{"formula": "KAgCdSe2", "sg": "P-1", "case": "Bi_{Se}, site fraction 1/12", "xc": "HSE06 hybrid DFT", "a-axis length [angstrom]": 5.935, "lattice parameter b [angstrom]": 7.229, "cell parameter along the c axis [angstrom]": 7.379, "⟨d⟩ from the doped site to its 3 NNs [angstrom]": 2.897, "per-atom volume change ΔV/V_0 [%]": 0.996}
{"formula": "Sc5Si3", "sg": "P6_3/mcm", "case": "Bi_{Sc} (8-fold site), Bi doping level: 10%", "xc": "r2SCAN meta-GGA", "a-axis length [angstrom]": 8.016, "cell parameter along the c axis [angstrom]": 5.781, "⟨d⟩ from the doped site to its 8 NNs [angstrom]": 2.972, "per-atom volume change ΔV/V_0 [%]": 2.350}
{"formula": "La2FePdO6", "sg": "R-3", "case": "Ni_{Pd}, site fraction 1/4", "xc": "r2SCAN meta-GGA", "remark": "not the ground state", "a-axis length [angstrom]": 5.646, "cell parameter along the c axis [angstrom]": 13.36, "⟨d⟩ from the doped site to its 6 NNs [angstrom]": 2.052, "per-atom volume change ΔV/V_0 [%]": -1.162}
{"formula": "In4Ga2PAs5", "sg": "Pmm2", "case": "Ge_{As} (site 3 of 5), site fraction 1/10", "xc": "r2SCAN meta-GGA", "a-axis length [angstrom]": 4.143, "lattice parameter b [angstrom]": 4.155, "cell parameter along the c axis [angstrom]": 18.16, "⟨d⟩ from the doped site to its 4 NNs [angstrom]": 2.616, "per-atom volume change ΔV/V_0 [%]": 0.071}
{"formula": "cubic MgZrF6", "case": "Hf_{Zr}, site fraction 1/4", "xc": "r2SCAN meta-GGA", "a-axis length [angstrom]": 7.973, "⟨d⟩ from the doped site to its 6 NNs [angstrom]": 2.001, "per-atom volume change ΔV/V_0 [%]": -0.254}
{"formula": "Sc4Pd2AuIn", "sg": "R-3m", "case": "Co_{Pd}, site fraction 1/8", "xc": "r2SCAN meta-GGA", "a-axis length [angstrom]": 4.764, "cell parameter along the c axis [angstrom]": 23.55, "⟨d⟩ from the doped site to its 14 NNs [angstrom]": 3.090, "per-atom volume change ΔV/V_0 [%]": -0.484}
{"formula": "Na3TeF", "sg": "R-3m", "case": "Sb_{Te}, site fraction 1/7", "xc": "r2SCAN meta-GGA", "a-axis length [angstrom]": 6.603, "cell parameter along the c axis [angstrom]": 8.081, "⟨d⟩ from the doped site to its 12 NNs [angstrom]": 3.317, "per-atom volume change ΔV/V_0 [%]": 0.653}
{"formula": "K2N2Cl", "case": "(010)-oriented slab, with a thickness of about 8 Å, orientation given in the ordered crystal's own axes", "xc": "DFT (PBEsol)", "a-axis length [angstrom]": 7.436, "lattice parameter b [angstrom]": 7.965, "mean nearest-neighbor separation [angstrom]": 2.159, "thickness d from the bottommost to the topmost atom [angstrom]": 6.428}
{"formula": "Li2CaMgCl6", "sg": "R3", "case": "Ag_{Mg}, site fraction 1/4", "xc": "r2SCAN meta-GGA", "a-axis length [angstrom]": 6.493, "cell parameter along the c axis [angstrom]": 17.90, "⟨d⟩ from the doped site to its 6 NNs [angstrom]": 2.606, "per-atom volume change ΔV/V_0 [%]": 0.650}
{"formula": "Fe5Ni4", "sg": "I4/mmm", "case": "Co_{Fe} (next to 4 Fe and 8 Ni), site fraction 1/15", "xc": "r2SCAN meta-GGA", "a-axis length [angstrom]": 7.481, "cell parameter along the c axis [angstrom]": 3.631, "⟨d⟩ from the doped site to its 12 NNs [angstrom]": 2.494, "per-atom volume change ΔV/V_0 [%]": -0.261}
{"formula": "CuAlSnSe4", "sg": "I-4", "xc": "HSE06 hybrid DFT", "a-axis length [angstrom]": 5.662, "cell parameter along the c axis [angstrom]": 11.10}
{"formula": "Y2Pd4CuGa3", "sg": "P-4m2", "xc": "r2SCAN meta-GGA", "a-axis length [angstrom]": 4.017, "cell parameter along the c axis [angstrom]": 11.10}